DFT results

- OH-terminated amorphous TiO₂ (4.1 OH nm⁻²), reaction C6H6N* + H* → aniline at a full inhibitor layer of aniline (bound by aniline + OH* → C6H6N* + H2O; 2.7 per nm²), slab cell with a surface area of 1.46 nm²: transition-state theory on optB88-vdW//r2SCAN+rVV10 (remark: r2SCAN+rVV10 missed its lab check on layers' densities and losses; one patch of a glass that a learned potential made) Arrhenius parameter Ea for the forward rate constant at 250 °C 0.40 eV, 250 °C rate constant in the forward direction, as log10(k/s⁻¹) 8.9, log10(k_−1/s⁻¹) for the reverse step at 250 °C 6.6, Arrhenius desorption energy E_des of the gaseous product, T = 250 °C 1.34 eV, log10(k_des/s⁻¹) of the gaseous product at 250 °C 5.2
- Σ21 (541)[-111] symmetric tilt grain boundary in fcc Al: DFT (r2SCAN) minimum Al–Al separation 2.58 angstrom
- amorphous HfO2 with 6.7 OH per nm², reaction O-[C6H15Si]* + HfCp(NMe2)3 → O-Hf(C5H5)(NMe2)2* + [C6H15Si]NMe2 (HfCp(NMe2)3 = (cyclopentadienyl)tris(dimethylamido)hafnium) at a full inhibitor layer of butyl(dimethylamino)dimethylsilane (bound by SiMe2(nBu)(NMe2) + H* → SiC6H15* + C2H7N; 2.5 per nm²), 1.19 nm² cell: optB88-vdW//r2SCAN+rVV10 (remark: not checked against measurements; from a constrained structure, not a true saddle; one patch of a glass that a learned potential made) ETS − E(separated reactants) 3.42 eV, ΔE‡ (from the adsorbed state) 4.48 eV
- LiNbO₃ [R3c], structure type LiNbO₃, compressive load ∥ [101̄0], other σij = 0: DFT (r2SCAN) (remark: past the first instability in r2SCAN) energy increase ΔE over the unstrained state at 18% compressive strain 261.8 meV/atom, energy increase ΔE over the unstrained state at 20% compressive strain 330.9 meV/atom, energy increase ΔE over the unstrained state at 21% compressive strain 368.3 meV/atom, energy increase ΔE over the unstrained state at 22% compressive strain 406.6 meV/atom
- the gas-phase dissociation SnH3Ph → SnH2Ph + H: r2SCAN-D4//ωB97X-D3(BJ) (remark: not checked against measurements) energy required to break the bond at T = 0 K 3.04 eV
- dissociative electron capture by gaseous TiH₃ to give TiH₂ + H⁻: r2SCAN-D4//ωB97X-D3(BJ) (remark: not checked against measurements) thermochemical threshold at 0 K 1.85 eV
- wurtzite AlN with Zr on 6.25% of the cation sites and compensating vacancies on 2.08% of the cation sites, (0001) film at +1% biaxial strain, one quasi-random Al44Zr3N48 cell: DFT (r2SCAN) (remark: the same calculation in r2SCAN+rVV10 missed its lab check) ε∞ perpendicular to c 4.46, extraordinary component of the high-frequency dielectric tensor, E ∥ c 4.66
- InGaZnO₄ quenched into the amorphous state at 270 K ps⁻¹, O atom (bonded to 1 In, 1 Ga and 1 Zn; 3.28 Å from the defect) at an O vacancy holding one H (charge +1; as H on metal; the missing O was bonded to 1 In, 1 Ga and 2 Zn; nearest metals Zn at 1.6 Å, In at 2.2 Å, Zn at 2.6 Å, Ga at 3.1 Å and In at 3.4 Å): DFT (r2SCAN) (remark: not checked against measurements; a learned potential made the glass; includes a lasting rearrangement of the glass; without the cell's charged background, about 0.2 eV higher per unit of positive charge; with the core hole its sign may differ) ΔEB(O 1s, initial state) with respect to the pristine-film O average 0.50 eV, initial-state contribution to the O 1s binding energy shift, referenced to the same atom with no defect present 0.14 eV
- hydroxylated (1̄11) surface of monoclinic ZrO₂, with 4.5 bridging OH groups per nm², bis(ethylcyclopentadienyl)ruthenium adsorbed on a full inhibitor layer of butanal (bound by butanal + H* → C4H9O*; 3.0 per nm²), slab cell with a surface area of 1.33 nm²: ωB97M-V//r2SCAN+rVV10 (remark: not checked against measurements) non-dissociative adsorption energy (negative if bound) -0.86 eV
- V_O near the a-Al₂O₃/a-SiO₂ interface, site with 1 Al and 1 Si neighbors in amorphous SiO₂, 1.4 Å away from interface 2, electron chemical potential at the a-Al₂O₃ VBM, with respect to O₂ molecules: DFT (r2SCAN) (remark: one site in one model; not converged with the cell's size; not checked against measurements) ΔHf (q = +1) 3.84 eV, ΔHf (q = 0) 5.57 eV
- gaseous RuF(CO)4⁻, anion of: tetracarbonylfluororuthenium: ωB97M-V//ωB97X-D3(BJ) ground state multiplicity M 1
- gaseous Ni(OH)⁻, triplet, anion of: hydroxonickel: r2SCAN-D4//ωB97X-D3(BJ) (remark: the singlet is spin-contaminated, so the true gap is probably about twice this; a ground state's spin is unsure) ΔE_elec(singlet − triplet) 0.26 eV